a-Ga-Zn-O (cation ratio Ga:Zn = 2:1), Ga atom (bonded to 4 O; 3.28 Å from the defect) at an O vacancy (charge +2; the missing O was bonded to 2 Ga and 1 Zn; nearest metals Zn at 1.8 Å, Ga at 2.1 Å, Ga at 2.6 Å, Zn at 3.0 Å and Ga at 3.3 Å); r²SCAN (remark: such values missed their lab check; a learned potential made the glass); ⁷¹Ga quadrupolar coupling constant C_Q -12.7 MHz; electric-field-gradient (EFG) asymmetry η 0.60
a-Ga-Zn-O (cation ratio Ga:Zn = 5:1), Ga atom (bonded to 5 O; 3.30 Å from the defect) at an O vacancy holding one H (charge +1; as H on metal; the missing O was bonded to 3 Ga; nearest metals Ga at 1.7 Å, Ga at 2.3 Å, Ga at 2.5 Å, Ga at 2.9 Å and Ga at 3.3 Å); LAK on r2SCAN geometries (remark: such values missed their lab check; a learned potential made the glass); ⁷¹Ga quadrupolar coupling constant C_Q 20.3 MHz